Calculated properties

PBE run on CsCl-type PdAl finished: bulk modulus = 155 GPa
r²SCAN run on Na2GeTeO6 (P-31c) finished: net magnetic moment = 0.00 μB per atom
r2SCAN+rVV10 run on monoclinic HfOCl2 (#11) finished: formation energy = -2.71 eV per atom
r²SCAN run on orthorhombic MoReB (molybdenum rhenium boride) (#69), (111) surface plane finished: surface energy = 3.14 J/m²
r2SCAN+U run on tetragonal NaLaVO4 (sodium lanthanum vanadium oxide) (#129) finished: lead of parallel spins over the best other order = -54 meV per magnetic atom
HSE06 run on tetragonal Ba2TaMoO6 (barium tantalum molybdenum oxide) (#123) finished: calculated band gap = 0.00 eV
PBE run on Zn2(NH3)H(BH4)2(NH2) (P1) finished: formation energy = -0.14 eV per atom
HSE06 run on RbCuI2 (I-4m2) finished: calculated least direct gap = 3.15 eV
HSE06 run on hexagonal Rb2ThF6 (rubidium thorium fluoride) (#189) finished: calculated least direct gap = 8.80 eV
r²SCAN run on monoclinic Ca3BeTiN4 (calcium beryllium titanium nitride) (#5) finished: formation energy = -1.33 eV per atom
HSE06 run on orthorhombic NaCaVO4 (sodium calcium vanadium oxide) (#63) finished: calculated least direct gap = 5.34 eV
r²SCAN run on orthorhombic Ba2Mn2SbAs3 (#44) finished: formation energy = -0.96 eV per atom